1. AgPt₇ in #166, at 5 GPa: DFT (r2SCAN) lattice parameter along the a axis 2.761 Å, lattice constant c 55.30 Å, ρ_calc 20.10 g/cm³, mean NN distance 2.761 Å, shortest Pt–neighbor distance in the first coordination shell 2.761 Å, maximum first-shell bond length around platinum 2.843 Å
2. LaZrNO₂ in #51: MACE-MPA-0 (machine-learned potential) cell volume per atom 14.7 Å3/atom
3. CH₆F₆N₃As in #166: HSE06+D3 computed energy band gap 5.26 eV
4. CdRuGa in #63, on the lattice of MgRuGa: PBEsol+DMFT largest persistent d-electron local moment in the paramagnet 0.091 μ_B, largest instantaneous d-electron local moment 1.401 μ_B, quasi-particle mass in units of the bare band mass 1.142
5. RhNiZnGa in #216, +3.6% biaxial strain in the (110) plane: DFT (r2SCAN) average DOS within approximately ±0.2 eV of the Fermi level 0.420 states/eV per atom, average Fermi velocity 5.206 10⁵ m/s, E_strained − E_unstrained 23.62 meV per atom, average in-plane normal stress (+ tensile, − compressive) 7.825 GPa
6. C₁₂H₁₂Cl₄N₂Ni in #2: HSE06+D3(BJ) (remark: doubtful: it includes the strain energy of another functional's geometry) ΔHf -0.23 eV/atom
7. YMn₂Co₂ in #139, +1% biaxial strain in the (110) plane: DFT (r2SCAN) (remark: doubtful) magnetic moment 0.00 Bohr magnetons per atom
8. CsAlS₂ in #15: DFT (r2SCAN) bulk modulus B 17 GPa
9. Cd₂InTaO₆ in #146: hybrid DFT (HSE06) cell volume per atom 12.5 Å3/atom
10. Cs₃BiAs₆Se₁₂ in #147: DFT (PBEsol) average electron effective mass 0.30 m₀
11. C₆H₁₈Cr₂N₁₂ in #148, at 1 GPa: r²SCAN+rVV10 cell volume per atom 9.5 Å3/atom
12. AuZnInSe₃ in #9, P1 order with 71% unlike pairs: DFT (PBEsol) ΔHf -0.37 eV/atom